Calculated properties

Q: What does rev-vdW-DF2 give for ordered SnReSe$_{2.5}$Te$_{1.5}$ (space group P3m1)?
A: The density of states within about 0.4 eV of the Fermi level is 0.605 states/eV per atom.

Task: estimate the DFT (PBEsol) result for Cd7S5SeTe (space group R3m) (at 3 GPa).
Answer: density of states within about 0.4 eV of the Fermi level 0.132 states/eV per atom

Task: estimate the HISS result for Ag8CuBi3 (space group P3m1) (remark: doubtful).
Answer: density of states within about 0.4 eV of the Fermi level 0.308 states/eV per atom

Q: What does hybrid DFT (HSE06) give for ordered Hf$_{0.5}$Ti$_{0.5}$Cr$_2$ (space group Pmma) (uniaxial strain ε = -1.5% along [100])?
A: The density of states within about 0.4 eV of the Fermi level is 0.434 states/eV per atom, the energy relative to the unstrained cell is 2.031 meV/atom and the uniaxial stress, positive in tension is -3.207 GPa.

Q: What does HSEsol give for BiPd$_2$ (space group Cmc2$_1$) (in the Pd$_2$Sb lattice)?
A: The density of states within about 0.4 eV of the Fermi level is 0.218 states/eV per atom.

Q: What does GFN1-xTB (tight binding) give for Mo$_2$S$_8$TaZr (space group Pmm2) (+2% (010) biaxial strain) (remark: doubtful: it relaxed to a cell whose proportions differ from the given one's by over 8%)?
A: The density of states within about 0.4 eV of the Fermi level is 0.629 states/eV per atom, the energy relative to the unstrained cell is 7.746 meV/atom and the mean in-plane stress, positive in tension is 3.236 GPa.

Task: estimate the DFT (r2SCAN) result for Fe$_5$Ga$_7$ (space group I4mm).
Answer: density of states within about 0.4 eV of the Fermi level 0.509 states/eV per atom, spin polarisation near the Fermi level -33.04 % and largest spin moment on one atom 2.464 μB

Q: What does DFT (PBEsol) give for CuSc$_6$SeTe (space group P-62m)?
A: The density of states within about 0.4 eV of the Fermi level is 1.122 states/eV per atom, the highest zone-centre vibration of the computed cell is 271.6 cm⁻¹ and the energy relative to the P-6 order is 2.042 meV/atom.